a mean-field microkinetic model on optB88-vdW//rev-vdW-DF2 (worse than guessing on published processes) run on thermal (plasma-free) ALD of Co on Co(0001), Co(CO)3(NO) + O3 chemistry, doses: 10 Pa for 2 s then 100 Pa for 10 s, with 5 s purges (remark: this model missed its lab check; the growth of metal is probably false, as such processes give oxides; the model has no sink for the precursor's carbon, so any that stays limits growth; unlimited, CVD-like growth from an endless supply of gas, with solid Co3O4 favoured) finished: net Co growth per cycle (200 °C) = 0.20 atoms/nm²
HSE06 on r2SCAN geometries run on amorphous In-Ga-Zn oxide (In:Ga:Zn = 5:1:6), Zn atom (bonded to 4 O at 1.91 to 2.01 Å) (the higher in coupling of 2 such), defect-free, quenched sample 7 (remark: such values missed their lab check; a learned potential made the glass) finished: quadrupole coupling C_Q of ⁶⁷Zn = 21.2 MHz
harmonic transition-state theory on optB88-vdW//rev-vdW-DF2 run on SiI2N(C(CH3)(NCH3))(CH3)* → Me-amd* + SiI2* on the Co/Si-terminated CoSi2(110) surface, Me-amd: N,N'-dimethylacetamidinate (remark: the same calculation in rev-vdW-DF2 missed its lab check on barriers) finished: log10 of the forward rate constant in s⁻¹ (200 °C) = 7.2, log10 of the forward rate constant in s⁻¹ (300 °C) = 8.2, log10 of the forward rate constant in s⁻¹ (400 °C) = 8.8
r2SCAN + T-matrix and Boltzmann transport run on 4H-SiC, Er replacing Si (Er_Si), 4H polytype, quasi-cubic (k) Si site, charge +1, 2 unpaired electrons, no free-carrier scattering, 1e20 defects/cm³ (remark: this method missed its lab check on dopants that give free carriers; the defect's scattering is probably a little low; leaves out scattering by the defect's spin or reorientation; rough, as its electronic state depends on the k-points; sensitive to a small gap between the defect's levels) finished: mean phonon-defect scattering rate (2 THz) = 13 ns⁻¹, mean phonon-defect scattering rate (3 THz) = 850 ns⁻¹, mean phonon-defect scattering rate (4 THz) = 82 ns⁻¹, mean phonon-defect scattering rate (6 THz) = 54 ns⁻¹, mean phonon-defect scattering rate (8 THz) = 92 ns⁻¹, mean phonon-defect scattering rate (12 THz) = 130 ns⁻¹
r2SCAN+rVV10 run on one Cs atom on an unsupported 1H-MoS2 monolayer in which a single Mo is replaced with Re, where it lands, in a periodic sheet of 81 atoms (remark: the spin state depends on the k-mesh) finished: highest filled level relative to the vacuum (on the atom's side) = -3.22 eV, lowest empty level relative to the vacuum (on the atom's side) = -3.05 eV
harmonic transition-state theory on rev-vdW-DF2 run on direct dissociation of CN* to adsorbed C and adsorbed N over Ir(100) (remark: this method missed its lab check on barriers) finished: log10 of the forward rate constant in s⁻¹ (200 °C) = -3.1, log10 of the forward rate constant in s⁻¹ (300 °C) = -0.3, log10 of the forward rate constant in s⁻¹ (400 °C) = 1.7, log10 of the backward rate constant in s⁻¹ (300 °C, per site at unit coverages) = -1.4
r2SCAN+rVV10 on rev-vdW-DF2 geometries run on uncoated rutile-phase SnO2(110), ordered monolayer of the phosphonic acid C11H23O3P (R-PO(OH)2 → RPO3H* + H*, R = undec-10-enyl, H* on a surface anion) (remark: not checked against measurements; sensitive to the slab's thickness; a small difference, which magnifies errors; at one density or more, not every molecule is bonded to the surface; at one density or more, protons moved, so the layer isn't quite the equation's product; at one density or more, a proton has passed between the heads, so the equation gives their average form) finished: reaction energy per added molecule (on going from 3.11 to 4.66 per nm², negative if favourable) = -2.0 eV
DD-PBE0 on HSE06 geometries run on sapphire (Al2O3), F–Ge defect pair (F_O–Ge_Al), charge +1, spin 1/2, about C1 symmetry, nucleus: Al with 6 O at 1.86 to 1.97 Å, 3.55 Å from the atom with the most spin (remark: this charge is never the stable one; the isotropic part lacks core polarization) finished: isotropic ²⁷Al hyperfine coupling a = 7.35 MHz, axial ²⁷Al hyperfine coupling b (A∥ = a + 2b) = 0.89 MHz
HSE06 on r2SCAN geometries run on In-Ga-Zn oxide (amorphous, 1:3:2 metal atomic ratio), In atom (bonded to 6 O at 2.05 to 2.32 Å), defect-free, quenched sample 6 (remark: such values missed their lab check, which had only other elements; a learned potential made the glass) finished: quadrupole coupling C_Q of ¹¹⁵In = 221 MHz
PBE0-D3(BJ)//ωB97X-D3(BJ) run on the gas-phase protolysis MoO2I2 + (CH3)3CNH2 → MoO2((CH3)3CNH)I + HI (remark: the same calculation in ωB97M-V missed its lab check on activation energies) finished: activation enthalpy at 298 K (from separated reactants, singlet path) = 23.2 kJ/mol
r2SCAN run on cubic IrAl [Pm-3m], Na replacing Ir (Na_Ir) (remark: not checked against measurements; the ideal crystal is unstable in this method) finished: solution energy (against bulk Na and bulk Ir) = 2.78 eV
transition-state theory on RPBE//r2SCAN+rVV10 run on fluorinated monoclinic ZrO2(-111), with 18.0 F per nm², ligand transfer F* + Zn(C2H5)2 → C2H5* + ZnF(C2H5), which hands C2H5 to a top Zr atom (originally bonded to 5 F and 3 O), 1.33 nm² cell (remark: r2SCAN+rVV10 missed its lab check on barriers; the starting site has a lower form; the surface is metastable, as it has a lower form) finished: log10 of the rate of crossing the barrier in s⁻¹ (from the gas at 1 Torr, per free site, 150 °C) = -22.8, log10 of the rate of crossing the barrier in s⁻¹ (from the gas at 1 Torr, per free site, 250 °C) = -18.6, log10 of the rate of crossing the barrier in s⁻¹ (from the gas at 1 Torr, per free site, 350 °C) = -15.7
PBEsol ΔSCF on r2SCAN+rVV10 geometries run on aminated monoclinic HfO2(001) (bridging NH2: 3.8 nm⁻², bridging OH: 3.8 nm⁻²), surface Hf atom (bonded to 6 O; 1.7 Å below the adsorbate-free surface's top heavy atom) beside intact adsorbed Cl2, coverage 0.95 per nm² (remark: its lab check passed, but had no case like this; the surface is metastable, as it has a lower form; at best metastable, as a reacted form is lower; a bond of the surface opens; less sure for a transition metal in a compound) finished: core-level Hf 4f7/2 binding-energy shift (relative to the substrate's own line) = 0.09 eV
rev-vdW-DF2 run on bare hexagonal La2O3(0001), ordered monolayer of the amine C8H19N (R-NH2 → RNH2*, R = octyl), 4.99 molecules per nm², 2 per cell (remark: not checked against measurements) finished: reaction energy per molecule (from the uncoated surface and the gas, negative if favourable) = -1.01 eV, reaction energy per area (from the uncoated surface and the gas, negative if favourable) = -5.0 eV/nm²
HISS run on interstitial H near the interface of pseudomorphic Ge on Si(001), 6.8 Å into the Si from interface 1, bonded to 2 Si at charge +1, bonded to 1 Si at charge -1 (remark: one site in one model; one charge is only metastable; the same calculation in HSE06 missed its lab check) finished: transition level above valence band of Ge (0/-1) = -0.11 eV
PBEsol ΔSCF on r2SCAN geometries run on amorphous HfO2 layer between (001)-oriented TiN electrodes, Ti atom (bonded to 5 N at 1.98 to 2.17 Å and 1 F at 2.03 Å; bonded to the added F; in the electrode's outer plane) at interstitial F (1.7 Å into the amorphous HfO2 from the electrode's outer plane) in a stack (remark: atoms' shifts narrowly missed their lab check; one small model of the interface; the stack has a lower, rebuilt form; includes a wider rearrangement of the stack; atoms move off their sites) finished: core-level Ti 2p3/2 binding energy (from the Fermi level, calibrated to one measured line) = 455.52 eV, core-level Ti 2p binding-energy shift (relative to the mean line inside the electrode without the defect) = -0.09 eV, initial-state part of the Ti 2p shift (relative to the mean line inside the electrode without the defect) = -0.12 eV, final-state (screening) part of the Ti 2p shift (relative to the mean line inside the electrode without the defect) = 0.03 eV